According to r2SCAN meta-GGA, Zr on Si's site next to a vacancy of Si in alpha-quartz SiO2 (P3221) (charge 0, atom: O with 1 Si at 1.60 Å and 1 Zr at 2.07 Å, 1.7 Å from the defect) has a ground-state partial charge on oxygen from Bader analysis of -1.48 e and an O Bader charge variation ΔQ with respect to the perfect lattice of 0.14 e.